DFT results

bare cubic TaN(100), distorted, surface Ta atom (bonded to 5 N, and to O of the adsorbate; 0.6 Å below the adsorbate-free surface's top heavy atom; one of 2 alike) beside reacted EtCOOH (split into C3H5O2 (on Ta) and H (on Ta)), coverage 0.65 per nm² / PBEsol ΔSCF on r2SCAN+rVV10 geometries (remark: its lab check passed, but had no case like this; the thin slab distorts; the surface is metastable, as it has a lower form; the slab is probably too thin, so it may be 0.4 eV off; its calibration, in a metal, may not carry over; other products may be lower) / core-level Ta 4f7/2 binding energy (from the Fermi level, calibrated to one measured line) 23.76 eV